First-principles data

According to r2SCAN meta-GGA, AlFeCo2 (1 0 2) [#123] has a WF of 4.88 eV.
According to r2SCAN meta-GGA, the (10-2) surface of CoGe [P21/c] has a WF of 4.73 eV.
At the r2SCAN meta-GGA level, AlNi2O4 (1 0 0) [#227] shows a WF of 5.59 eV.
At the r2SCAN meta-GGA level, the (110) surface of Fe2CoGe [F-43m] shows a WF of 4.63 eV.
At the r2SCAN meta-GGA level, AgMoAsS (10-10) [#186] shows a WF of 4.57 eV.
At the r2SCAN meta-GGA level, Al2SrSi2 (01-11) [#164] shows a WF of 3.46 eV.
At the r2SCAN meta-GGA level, Rh4La2LiAs3 (1 1 1) [#115] shows a WF of 3.56 eV.
According to r2SCAN meta-GGA, RhSc2Sb (1 1 0) [#225] has a WF of 3.88 eV.